AlN2Ti (space group I41/amd, #141), vacancy-mediated migration of Be, ordered alloy, substitutional on the N site, paired with a N vacancy / RPBE on r²SCAN geometries (remark: the same calculation in r2SCAN missed its lab check; diffusion in real samples may be far faster) / Ea for diffusion, equilibrium cv, vs. N2: 4.56 eV
otherwise H-passivated Si(110) surface, reaction Ge2H6(g) → GeH3* + GeH3* (dissociative adsorption) at two top atoms that face each other across a trough (bare Si and bare Si), surface cell area 1.25 nm² / HSE06-D3(BJ)//r²SCAN+rVV10 (remark: not checked against measurements) / reactant adsorption energy (negative if bound): -0.53 eV / E(product) − E(separated reactants): -2.61 eV
CH4* on Rh(100) / optB88-vdW//rev-vdW-DF2 (remark: the same calculation in rev-vdW-DF2 missed its lab check) / adsorbate binding energy (negative = attractive): -0.20 eV
Al3Pt2 (space group P-3m1, #164), freestanding 0.42 nm thick membrane with (01-12) surface orientation, made, 6-monolayer film, J ∥ [2-1-10], 300 K / PBEsol + non-self-consistent spin-orbit coupling on rescaled r²SCAN geometries (remark: not checked against measurements) / width-normalised Sharvin conductance GSh/W: 3.47 G₀/nm / ballistic Landauer conductance per cross-sectional area G/A: 0.637 ×10¹⁵ S/m² / ballistic conductance per unit area relative to bulk: 1.33 / conductivity ratio σ/σ_bulk assuming equal, constant relaxation times: 0.824
hydroxylated α-cristobalite SiO2(101) (single silanols, 4.9 OH/nm²), band of the O-H stretch of weakly hydrogen-bonded OH bonded to Si (the higher in wavenumber of 2 such; 2 modes per cell) at the reacting site before the step O-H* + SiMe3(NMe2) → O-SiMe3* + HNMe2, 1.6 nm² supercell / PBEsol (remark: not checked against measurements) / absolute IR intensity A per cell (E-field perpendicular to the surface): 2.6 km/mol
CuAu-I ordered As2GaIn, defect pair of a missing As atom and a Si substitutional on Ga, In and Ga in alternate (001) planes (the real alloy is mostly random), charge 0, Cs symmetry, local vibrational mode: the highest of 3 / RPBE at r²SCAN's lattice / harmonic vibrational frequency (64-site supercell, single k-point): 322 cm^-1
the reaction H2O* → OH* + H* on Ir(211) precovered with 1.6 (MeCp) per nm², 1.82 nm² cell / optB88-vdW//rev-vdW-DF2 (remark: not checked against measurements) / reaction energy relative to isolated adsorbed species, without coadsorbate interactions: -0.73 eV
an extra Hf atom in amorphous Ni55W45, relaxed from the largest voids, mean over sites / PBEsol on r²SCAN geometries (remark: not checked against measurements; a learned potential made the glass) / solution energy with bulk hafnium as the reference state: -0.39 eV / E_sol at the TS of the minimum-barrier hop (vs. bulk Hf): 2.45 eV
the reaction Ru(CH3)Cp(CO)2* → RuCp(CO)2* + CH3* on Ru(0001) precovered with 6.3 CH3 per nm², 1.59 nm² cell / rev-vdW-DF2 (remark: this method missed its lab check on clean surfaces' barriers; the layer rearranges into a higher form than its reference, and a lower one may exist; the search may have missed a lower arrangement of the layer; any barrier to entering the layer is left out) / transition-state energy relative to the gas-phase reactant: -0.42 eV
a-InGaZnO (In:Ga:Zn = 5:1:6), O atom (bonded to 1 Ga and 2 Zn; 3.44 Å from the defect) at interstitial H (charge -1; as a hydroxyl; nearest metals Zn at 2.4 Å, Zn at 2.4 Å, In at 2.6 Å, In at 2.7 Å and Ga at 3.1 Å) / LAK on r²SCAN geometries (remark: such values missed their lab check; a learned potential made the glass; it may ionize in a larger cell; metals trap two of the electrons, and in HSE06 such forms are almost never as stable as charge +1) / ¹⁷O quadrupole coupling C_Q (eQV_zz/h): 3.09 MHz
bare h-La2O3(0001) slab, top La atom (originally bonded to 6 O) carrying 1 CH3COO (the surface has 1 H on its O atoms), surface unit cell of 1.20 nm² / r²SCAN+rVV10 / Bader charge on La: 2.13 e / Q_Bader(ligands, total): -0.83 e / outward displacement of the La atom: 0.03 Å / shortest surface bond of the La atom: 2.32 Å / number of bonds anchoring the lanthanum atom to the surface that remain: 6
amorphous In-Ga-Zn oxide (In:Ga:Zn = 1:3:6), Zn atom (with a share of the trapped electrons; neighbours O at 2.01, 2.16 and 2.20 Å; nearest metal Zn at 2.39 Å; 2.74 Å from the defect) at interstitial H (charge -1; as a hydroxyl; nearest metals Zn at 2.3 Å, Zn at 2.5 Å, Ga at 2.6 Å, Ga at 2.6 Å and Zn at 2.7 Å) / r²SCAN (remark: not checked against measurements; a learned potential made the glass; it may ionize in a larger cell; metals trap two of the electrons, and in HSE06 such forms are almost never as stable as charge +1; without the cell's charged background, about 0.2 eV higher per unit of positive charge; with the core hole its sign may differ) / initial-state Zn 1s core-level binding energy shift relative to the Zn average in the defect-free film: 0.56 eV / defect-induced initial-state shift in the Zn 1s binding energy of the same atom: 0.27 eV
a-InGaZnO (In:Ga:Zn = 2:1:3), Zn atom (bonded to 3 O; to 4 O without the defect; 1.44 Å from the defect) at an O vacancy (charge 0; the missing O was bonded to 2 In and 2 Zn; nearest metals Zn at 1.4 Å, In at 1.8 Å, Zn at 1.9 Å, In at 2.5 Å and In at 3.5 Å) / r²SCAN (remark: not checked against measurements; a learned potential made the glass; with the core hole its sign may differ) / initial-state Zn 1s core-level binding energy shift relative to the Zn average in the defect-free film: 0.81 eV / defect-induced initial-state shift in the Zn 1s binding energy of the same atom: 0.93 eV
Al3Ru2 (space group I4/mmm, #139), Os2Al3-type, (001)[010] shear, other stress components relaxed / RPBE / true shear stress at a shear strain of 21%: 14.4 GPa / true shear stress at a shear strain of 24.5%: 14.4 GPa / true shear stress at a shear strain of 28%: 13.1 GPa
AlN (P63mc) with Sn on 1.39% of the Al sites (6.7×10²⁰ cm⁻³), periodic array of neutral dopants, at the undoped r2SCAN lattice, no spin-orbit coupling / LAK on r²SCAN geometries (remark: not checked against measurements) / theoretical mean energy of the minority-spin Sn s level in the gap (above the valence band edge): 4.97 eV / theoretical bottom of the minority-spin Sn s level in the gap (above the valence band edge): 4.79 eV / theoretical top of the minority-spin Sn s level in the gap (above the valence band edge): 5.03 eV / filling of the minority-spin Sn s level in the gap: 0.0 % / share on Sn of the minority-spin Sn s level in the gap: 32 %
SiTi (space group Pnma, #62), bound Ar–vacancy pair, with the vacancy on the Ti site,, 7 Si and 4 Ti around the argon atom / r²SCAN (remark: not checked against measurements; the small cell strains the interstitial, raising its energy) / interstitial Ar–vacancy binding energy without zero-point correction (positive = attractive): 4.49 eV / ZPE-corrected binding energy of interstitial argon to the vacancy (positive for attraction): 4.50 eV